| Compound | Symmetry | Case | Functional | Remark | Result |
|---|---|---|---|---|---|
| solid V(thd)2O | - | molecular crystal, space group P21, 2 formula units per primitive cell, an ordered model of a disordered crystal | rev-vdW-DF2 | - | D_calc 1.209 g/cm3; lattice constant along the unique axis 10.762 Å |
| ferroelectric orthorhombic (Pca2_1) HfO2 with 1.56% uncompensated oxygen vacancies (per O site) | - | 0% biaxially strained (111) film, modeled with a cell of Hf32O63 | r2SCAN+rVV10 | - | density (ρ) 10.561 g/cm3; effective polar optical phonon frequency 314 cm⁻¹ |
| indium-doped tetragonal HfO2 (space group P42/nmc) with In on 18.8% of its cation sites and compensating vacancies on 4.69% of its O sites | - | fully relaxed, single Hf26In6O61 SQS | r2SCAN+rVV10 | the tetragonal cell is distorted, and is tetragonal only on average | density (ρ) 9.890 g/cm3; effective polar optical phonon frequency 277 cm⁻¹ |
| Lu+Nb co-substituted HfO2 with the tetragonal P42/nmc structure (cation-site fractions: 12.5% Lu, 12.5% Nb) | - | fully relaxed, single Hf24Lu4Nb4O64 SQS | r2SCAN+rVV10 | - | density (ρ) 9.951 g/cm3; effective polar optical phonon frequency 218 cm⁻¹ |
| (Al,Y):ZrO2, tetragonal P42/nmc, 3.12% Al plus 3.12% Y cation-site substitution with compensating vacancies on 1.56% of O sites | - | fully relaxed, single Zr30AlYO63 SQS | r2SCAN+rVV10 | - | density (ρ) 5.974 g/cm3; effective polar optical phonon frequency 226 cm⁻¹ |
| CoSi | P213 | randomly placed Si atoms on Co sites, 6.2 per 100 lattice sites, or 12% of the Co sites | DFT-PBEsol | not fully relaxed | D_calc 6.28 g/cm3; volume change relative to the perfect crystal with the same number of lattice sites (uncertainty at least 0.5 percentage points) 4.2 % |
| tetragonal (P42/nmc) Hf0.75Zr0.25O2 with uncompensated O vacancies on 4.69% of the O sites | - | fully relaxed, single Hf24Zr8O61 SQS | r2SCAN+rVV10 | - | density (ρ) 9.447 g/cm3; effective polar optical phonon frequency 158 cm⁻¹ |
| polar o-Hf0.5Zr0.5O2 with 6.25% of the cations replaced by Gd and 1.56% of the O sites left vacant as compensation | - | (001) film, εxx = εyy = -1%, single SQS cell (Hf15Zr15Gd2O63) | r2SCAN+rVV10 | - | density (ρ) 8.318 g/cm3; effective polar optical phonon frequency 310 cm⁻¹ |